Computed values

antipolar orthorhombic (Pbca) Hf0.5Zr0.5O2 with Se on 1.56% of the anion sites, zero pressure, one Hf16Zr16O63Se SQS | r2SCAN+rVV10 | effective coordination number of Hf 6.7 | mean bond length of Hf 2.138 Å | effective coordination number of Zr 6.8 | mean bond length of Zr 2.155 Å | effective coordination number of O 3.4 | mean bond length of O 2.144 Å
monoclinic (P21/c) HfO2 with Se on 1.56% of the anion sites, stress-free, Hf32O63Se cell | r2SCAN+rVV10 | effective coordination number of Hf 6.7 | mean bond length of Hf 2.132 Å | effective coordination number of O 3.4 | mean bond length of O 2.131 Å | effective coordination number of Se 3.6 | mean bond length of Se 2.549 Å
Hf0.5Zr0.5O2, o-phase, Pbca, antipolar, lattice-matched to the polar phase's (101) plane under 0% biaxial strain, own minimum-energy orientation, cation disorder from a single Hf16Zr16O64 SQS | r2SCAN+rVV10 | effective coordination number of Hf 6.9 | mean bond length of Hf 2.138 Å | effective coordination number of Zr 6.8 | mean bond length of Zr 2.150 Å | effective coordination number of O 3.5 | mean bond length of O 2.142 Å
perovskite-type CaTiO3/CaHfO3 superlattice with (110) interfaces, layers alternately 1 and 1 cation planes thick, unstressed cell, SG P21/c | r2SCAN+rVV10 (remark: not checked against measurements) | effective coordination number of Hf 6 | largest displacement of Hf from its ideal site 0.03 Å | mean bond length of Ti 1.938 Å | shortest bond of Ti 1.822 Å | effective coordination number of Ti 5.2 | largest displacement of Ti from its ideal site 0.13 Å
O-deficient orthorhombic Pca2_1 Hf0.5Zr0.5O2 with uncompensated vacancies on 3.12% of the O sites, lattice-matched to the polar phase's (111) plane under +2% biaxial strain, own minimum-energy orientation, cation disorder from a single Hf16Zr16O62 SQS | r2SCAN+rVV10 | effective coordination number of Hf 6.6 | mean bond length of Hf 2.143 Å | effective coordination number of Zr 6.3 | mean bond length of Zr 2.150 Å | effective coordination number of O 3.4 | mean bond length of O 2.146 Å
O-deficient orthorhombic Pca2_1 HfO2 with uncompensated vacancies on 3.12% of the O sites, Hf32O62 cell, energetically most favorable orientation of this phase when held to the polar phase's (111) plane at +2% equibiaxial strain | r2SCAN+rVV10 | effective coordination number of Hf 6.5 | mean bond length of Hf 2.138 Å | effective coordination number of O 3.4 | mean bond length of O 2.138 Å